Simulation summary

GGA-PBEsol gives AlBN2 (space group P3m1) (at 10 GPa) a computed smallest valence-to-conduction band gap at the same k-point of 5.314 eV. r2SCAN+D3(BJ)-ATM predicts that PtTiTe<sub>4</sub> (space group P-3m1, No. 164) has an atomic volume of 26.8 Å^3/atom. BEEF-vdW gives Cu<sub>2</sub>PbSrAs<sub>2</sub> (space group P-3m1, No. 164) a ΔE<sub>f</sub> of -0.42 eV per atom. HSEsol gives ordered Ta<sub>0.5</sub>Nb<sub>0.5</sub>Co<sub>3</sub>Al<sub>2</sub> (space group I4/mmm, No. 139) a computed bandgap of 0.00 eV. MACE-MPA-0 (machine-learned potential) gives Ga<sub>2</sub>Ni<sub>4</sub>ZrY (space group P-6m2, No. 187) a ΔE<sub>f</sub> of -0.57 eV per atom. GGA-PBEsol predicts that AuK<sub>4</sub>RbP<sub>2</sub> (space group R-3m, No. 166) has a static dielectric constant κ of 15.1. HSE06 gives ordered Ga<sub>0.5</sub>Al<sub>1.5</sub>BP<sub>3</sub> (space group P3m1, No. 156) (fixed GaAl<sub>3</sub>B<sub>2</sub>As<sub>6</sub> cell) a computed bandgap of 1.48 eV. MACE-MPA-0+D3(BJ) (machine-learned potential) predicts that Ca<sub>2</sub>NaPO (space group P4/mmm, No. 123) has a lowest optical phonon frequency at Γ (imaginary shown as negative) of 76.25 cm^-1. Measurements on unstrained CdTe (F-43m) find a band gap of 1.56 eV (0 K). GGA-PBEsol predicts that zincblende CdTe (+4.5% [110] uniaxial strain) has a computed bandgap of 0.52 eV. HSE06 gives In3Al4P7 (space group R3m) (remark: without LO-TO splitting) a highest Γ-point phonon frequency of 475 cm^-1. HSE06 predicts that CsYSeTe (space group R3m) (on the lattice of CsAcSeTe) has a computed bandgap of 2.63 eV. r²SCAN predicts that ordered Cd<sub>0.6</sub>Hg<sub>0.4</sub>Se (space group R3m, No. 160) ((10-10) in-plane biaxial strain of +0.5%) has a c lattice constant of 53.46 Å, a volumetric mass density of 6.432 g/cc, an average nearest-neighbour interatomic distance of 2.664 Å, a shortest Hg nearest-neighbour distance of 2.677 Å, a maximum distance from Hg to its first-shell neighbors of 2.681 Å and an ε<sub>zz</sub> (z normal to the (10-10) plane) of -0.562 %.